First-principles data

formula	system	theory	remark	barrier along the proposed path, relative to the gas-phase reactant [eV]
O2* → 2 O* on C2H5-precovered Ru(0001) (5.9 C2H5/nm²)	simulation cell of 1.02 nm² in the surface plane	optB88-vdW//rev-vdW-DF2	the same calculation in rev-vdW-DF2 missed its lab check on clean surfaces' barriers; any barrier to entering the layer is left out; no saddle was found on the path	-2.00
the reaction MoCl5* → MoCl4* + Cl* on Mo(110) precovered with 10.7 Si per nm²	1.12 nm² cell	RPBE//rev-vdW-DF2	no saddle, as the path falls straight to the products	-1.14